| formula | space group | case | method | remark | substitution energy [eV] |
|---|---|---|---|---|---|
| MgZn3Sn2O8 | C2/m | F substituting for O (next to 1 Mg, 2 Sn and 1 Zn), 1 in 16 | r2SCAN | - | 0.84 |
| As₃Ga₇InP₅ | Pm | C substitutional on P (CP) (site 1 of 5), substitution level 1/10 | r2SCAN | - | 3.11 |
| LaPtAs | P63/mmc | Al substituting for Pt, 1 in 8 | MS-PBEl | doubtful: it includes the strain energy of another functional's geometry | 1.91 |
| Ag₅Sc | P4/mmm | Li substitutional on Ag (LiAg) (next to 9 Ag and 1 Sc), substitution level 1/20 | PBEsol | - | -0.40 |
| BaAu3Ge | C2/m | Sb substituting for Ge, 1 in 6 | PET-MAD-S 1.6 (machine-learned potential) | - | -0.02 |
| ordered Mg₀.₅Zn₀.₅Ga₃ | P4/mmm | Al substitutional on Ga (AlGa) (next to 8 Ga, 2 Mg and 2 Zn), substitution level 1/24 | HSE06 | - | 0.05 |
| BIr₆Zr₂ | P4/mmm | Sc substitutional on Zr (ScZr), substitution level 1/8 | r2SCAN+SOC | doubtful: it includes the strain energy of another functional's geometry | 0.06 |
| rh-diindium trioxide | - | Ca substitutional on In (CaIn), substitution level 1/16 | LDA | doubtful: it includes the strain energy of another functional's geometry | -1.08 |